Computed values

Z-phase CrNbN, double counting: following, bands: pbesol, kelvin: 600 | PBEsol+DMFT at 600 K | magnetic-ion share of the DMFT DOS at the gap edge where that share is smaller (0 if gapless or if a wide band sets the gap) 0.00 %
ScIn₃S₆ in No. 115 | r²SCAN+rVV10 | ρ 4.14 g/cm³ | energy above the convex hull of competing phases 12 meV atom⁻¹ | atomization energy per atom 4.18 eV per atom
U4Co3Ni in R3m | DFT-r2SCAN | cell volume per atom 15.0 Å3/atom
ThCrSiN in No. 129 | DFT-r2SCAN | formation energy per atom -0.95 eV per atom
zinc blende Ge₀.₅Si₀.₅ in No. 216, treated as non-magnetic | DFT-r2SCAN | cell volume per atom 21.3 Å3/atom
WS₄ in No. 124 | r²SCAN+rVV10 | cell volume per atom 18.1 Å3/atom
Mo₅NiP₂ in No. 5 | r²SCAN+rVV10 | cell volume per atom 13.8 Å3/atom
K₄CdO₃(101) in No. 44 | r²SCAN+rVV10 (remark: may be polar) | γ_surf 0.41 J m-2
GdV in Pm-3m | DFT-r2SCAN | calculated bandgap energy 0.00 eV
Nb₂Rh₂B₃ in No. 8 | DFT-r2SCAN | net magnetic moment μ 0.00 μB/atom
ordered LaIn₀.₅Al₀.₅ in No. 225 | DFT-r2SCAN | ρ 5.92 g/cm³ | energy above the convex hull of competing phases 65 meV atom⁻¹ | atomization energy per atom 3.96 eV per atom | density of states at the Fermi level 0.34 per eV per atom
Fe4GeP3 in Pm, double counting: fixed, bands: pbesol, kelvin: 600 | PBEsol+DMFT at 600 K with a fixed double counting, paramagnetic | band gap of the paramagnetic state from DMFT 0.0 eV | ratio of the DMFT effective mass to the band mass 1.95 | coefficient of the T-linear electronic heat capacity per formula unit in DMFT 67.4 mJ/(mol K²) | largest long-time local moment (z component, paramagnetic DMFT) 0.60 Bohr magnetons | largest DMFT instantaneous local moment m_inst along the spin quantisation axis 1.75 Bohr magnetons